First-principles data

| formula | symmetry | theory | remark | alloy formation enthalpy from the P-43m parent compounds Cu3VTe4 and Ag3VTe4 [meV/atom] |
|---|---|---|---|---|
| Cu2AgVTe4 | No. 111 | r²SCAN | doubtful: the cell and its end members may not have kept one structure | -5.285 |